First-principles data

Compound	Symmetry	Method	Remark	Energy relative to the F-43m ordering [meV per atom]
LiZnN	P-43m	LDA	doubtful: it includes the strain energy of another functional's geometry	85.77
CsKSnCl6	P42/mmc	PBEsol	-	-1.044
YScAuGa	P42/mmc	PBEsol	doubtful	-3.334
ScCoTe	P42/mmc	SevenNet-l3i5 (machine-learned potential)	-	352.0
InAlSb2	P-4m2	PBEsol	-	-6.357
TiSiO4	R3m	HSE06+D3(BJ)	doubtful: it includes the strain energy of another functional's geometry	11.92